Computed values

ωB97X-D3(BJ) run on gaseous InMe2(dmp)⁻, doublet, rearranged, anion of: (3-dimethylaminopropyl)dimethylindium (DADI) (remark: the ion is at best metastable) finished: net Hirshfeld charge on the In atom = 0.10 e, In Hirshfeld spin population = 0.74
ωB97X-D3(BJ) run on gaseous InF3(thf)⁻, doublet, in loosely held pieces, anion of: trifluoro(tetrahydrofuran)indium finished: net Hirshfeld charge on the In atom = 0.39 e, min. signed Hirshfeld charge on one F atom = -0.43 e, maximum Hirshfeld atomic charge q_max(F) = -0.40 e, In Hirshfeld spin population = 0.78, Hirshfeld ρs per F atom = 0.07
ωB97X-D3(BJ) run on gaseous InCpMe⁺, singlet, cation of: (cyclopentadienyl)(methyl)indium finished: net Hirshfeld charge on the In atom = 0.74 e, net Hirshfeld charge on the C₅H₅ ligand = 0.21 e, Hirshfeld charge on the CH₃ ligand = 0.05 e
ωB97X-D3(BJ) run on gaseous InBr3(SMe2), name: tribromo(dimethyl sulfide)indium finished: net Hirshfeld charge on the In atom = 0.41 e, Hirshfeld (stockholder) charge of each Br atom = -0.24 e, Hirshfeld charge on the dimethyl sulfide ligand = 0.33 e